Computed values

orthorhombic Y$_2$BeO$_4$ [Pnma, no. 62], electron carriers / HSE06 with spin–orbit coupling / Seebeck coefficient (1e+18 cm⁻³ doping, 600 K): -502 μV/K / Seebeck coefficient (1e+19 cm⁻³ doping, 600 K): -306 μV/K / Seebeck coefficient (1e+20 cm⁻³ doping, 600 K): -131 μV/K
tetragonal TlAgI$_2$ [I4/mcm, no. 140], electron carriers / r2SCAN with spin–orbit coupling / Seebeck coefficient (1e+18 cm⁻³ doping, 600 K): -508 μV/K / Seebeck coefficient (1e+19 cm⁻³ doping, 600 K): -312 μV/K / Seebeck coefficient (1e+20 cm⁻³ doping, 600 K): -136 μV/K
talc-1A (Mg$_3$Si$_4$O$_{10}$(OH)$_2$), electron carriers / r2SCAN with spin–orbit coupling / Seebeck coefficient (1e+18 cm⁻³ doping, 600 K): -492 μV/K / Seebeck coefficient (1e+19 cm⁻³ doping, 600 K): -297 μV/K / Seebeck coefficient (1e+20 cm⁻³ doping, 600 K): -124 μV/K
orthorhombic BaCaMgAsP [Cmc2$_1$, no. 36], electron carriers / r2SCAN with spin–orbit coupling / Seebeck coefficient (1e+18 cm⁻³ doping, 600 K): -496 μV/K / Seebeck coefficient (1e+19 cm⁻³ doping, 600 K): -300 μV/K / Seebeck coefficient (1e+20 cm⁻³ doping, 600 K): -130 μV/K / Seebeck coefficient (1e+21 cm⁻³ doping, 600 K): -61 μV/K